First-principles data

Within PET-MAD-S 1.6 (machine-learned potential), Cs3 I1 O1 (Pm$\bar{3}$m) is found to have a shear modulus (Hill average) of 9.46 GPa, a Young's modulus (Hill average) of 24.10 GPa, an elastic constant C11 of 40.47 GPa, an elastic constant C12 of 6.41 GPa, an elastic constant C44 of 6.24 GPa and a Poisson's ratio (Hill average) of 0.274.